* elementary step RhCl(CO)₂* → RhCl(CO)* + CO* on Rh(111) at an B precoverage of 23.8 nm⁻², lateral cell area: 1.01 nm²: harmonic transition-state theory on r²SCAN+rVV10//rev-vdW-DF2 (remark: the same calculation in rev-vdW-DF2 missed its lab check on clean surfaces' barriers; the layer has a lower arrangement that the search missed; the barrier may be too high, as the path starts above the reactants' lowest state; the surface itself rearranges; the layer rearranges into a lower form than its reference; the slab's lower magnetic state isn't used; may be too fast, as any rise to the separated fragments isn't counted) log10 of the probability of reaction per surface impingement from the gas at 300 °C 0.0
* H-terminated Si(001)-(2×1) with a subsurface C neighbour (one atom, just below the reaction site), reaction GeH4(g) + H* → GeH3* + H2(g) (exchange with a surface group; the molecule's Ge atom gives one of its own H atoms to the leaving group, and takes the surface's) at a surface Si atom, lateral cell area of 2.36 nm²: HSE06-D3(BJ)//r²SCAN+rVV10 (remark: not checked against measurements) adsorption energy before reaction, E(adsorbed) − E(separated) -0.31 eV, energy change on going from the separated reactants to the separated products -0.37 eV, reaction energy ΔE, separated reactants → adsorbed products (before desorption) -0.43 eV, desorption energy of the gaseous product 0.06 eV
* AlN(0001) surface with hydrogen adatoms, reaction GaCl3(g) + H* → GaCl2* + HCl(g) (exchange with a surface group; the molecule's Cl atom bonds to the surface group's H atom, and the rest of the molecule stays on the surface) at a surface Al atom, 0.75 ML H coverage, 1.00 nm² surface cell: rev-vdW-DF2//r²SCAN+rVV10 (remark: not checked against measurements; other bonds change too) energy change on going from the separated reactants to the separated products -1.50 eV, reaction energy ΔE, separated reactants → adsorbed products (before desorption) -1.77 eV, desorption energy of the gaseous product 0.27 eV
* amorphous Al₂O₃ with 7.2×10¹⁴ OH/cm², reaction O-H* + RuCp2 → O-Ru(C5H5)* + CpH (RuCp2 = bis(cyclopentadienyl)ruthenium), slab cell with a surface area of 1.11 nm²: optB88-vdW//r²SCAN+rVV10 (remark: r2SCAN+rVV10 missed its lab check on barriers; one patch of a glass that a learned potential made; the slab has a lower form) reaction barrier from the adsorbed state 1.99 eV, transition-state energy referenced to the reactants at infinite separation 0.97 eV